First-principles data

| formula | symmetry | theory | formation energy from the elements [eV per atom] | observed |
|---|---|---|---|---|
| Hf2CrMn2N5 | R-3m, rhombohedral | r²SCAN+rVV10 | -1.26 | - |
| lanthanum phosphate | Cmcm, orthorhombic | r2SCAN meta-GGA | -3.27 | LaPO4 (monoclinic, P21/c): formation enthalpy = -1912.5 kJ/mol (298 K) |